Computed values

r²SCAN run on Ti₅Cu (Cmmm, orthorhombic), substitutional Li impurity at the Cu site (Li_Cu), substitution level 1/6 finished: average DOS within approximately ±0.4 eV of the Fermi level = 1.372 states/eV per atom
HSE06 run on YRh₂Sn (P6₃/mmc, hexagonal), substitutional In impurity at the Sn site (In_Sn), substitution level 1/8 finished: average DOS within approximately ±0.4 eV of the Fermi level = 0.501 states/eV per atom
r²SCAN run on Nb3In (P4/mmm) finished: average DOS within approximately ±0.4 eV of the Fermi level = 0.614 states/eV per atom
HSE12s run on Zr₂Cr₃Si (P6₃/mmc, hexagonal) finished: average DOS within approximately ±0.4 eV of the Fermi level = 0.688 states/eV per atom
SCAN+rVV10 run on MgTiIrRh (F-43m, cubic), neutral Rh-on-Mg antisite (Rh_Mg), 32-atom simulation cell finished: average DOS within approximately ±0.4 eV of the Fermi level = 0.389 states/eV per atom
HSE06 run on TiCu₆Al₆ (C2/m, monoclinic), substitutional Ge impurity at the Al site (Ge_Al) (site 2 of 3), substitution level 1/12 finished: average DOS within approximately ±0.4 eV of the Fermi level = 0.230 states/eV per atom
PBEsol run on Sr₂IrN₂ (I4/mmm, tetragonal), neutral Ir-site vacancy (V_Ir), 25-atom simulation cell finished: average DOS within approximately ±0.4 eV of the Fermi level = 0.452 states/eV per atom
optPBE-vdW run on Hf₈C₂N₃ (C2/m, monoclinic), neutral N-site vacancy (V_N) (site 1 of 2), 26-atom simulation cell finished: average DOS within approximately ±0.4 eV of the Fermi level = 0.517 states/eV per atom
r2SCAN+SOC run on Mg₄Au₃As (R-3m, rhombohedral) finished: average DOS within approximately ±0.4 eV of the Fermi level = 0.260 states/eV per atom
LDA run on Sc₃Cu₄Si₄ (C2/m, monoclinic) finished: average DOS within approximately ±0.4 eV of the Fermi level = 0.267 states/eV per atom
HSE06 run on La7Bi3N2 (I4/mmm), Fe substituting for Bi (9-fold site), 1 in 6 finished: average DOS within approximately ±0.4 eV of the Fermi level = 0.526 states/eV per atom
HSE06 run on Ca₂Nb₃O₈ (C2/m, monoclinic) finished: average DOS within approximately ±0.4 eV of the Fermi level = 0.170 states/eV per atom